When CdCsPbRb (space group #40) is calculated with hybrid DFT (HSE06), the mean distance from Rb to its 15 nearest neighbours is 4.337 Å.